ordered TiIn0.5Ga0.5 [P4/mmm] was studied in DFT-r2SCAN, where its lowest optical phonon at the zone centre (negative if imaginary) equals 103.9 cm⁻¹.
Within DFT-r2SCAN, Zn7Se5Te2 [R3m] (remark: doubtful) is found to have a lattice thermal conductivity along the c axis at 300 K of 9.463 W/(m K).
Within DFT (LDA), CsCdP [P-6m2] is found to have a hole mass (harmonic mean over directions) of 0.203 m_e.
In4AlN5 [R3m] was studied in r²SCAN+D3(BJ), where its volume equals 14.4 Å³ per atom.
Within DFT-PBEsol, BaMg2O3 [P-3m1] is found to have a bulk modulus of 112 GPa.
Within DFT-HSE06, Ni3PdIn4 [Im-3m] (remark: doubtful: it includes the strain energy of another functional's geometry) is found to have a formation energy of -0.32 eV per atom.
B2 rhodium aluminide [Pm-3m] was studied in PBEsol+DMFT, where its largest lasting moment of a d shell in the paramagnet equals 0.009 μB, its largest instantaneous moment of a d shell equals 1.120 μB and its mass enhancement of the quasiparticles equals 1.070.
HfMoGe4 [C2/m] was studied in DFT (LDA), where its volume equals 15.7 Å³ per atom.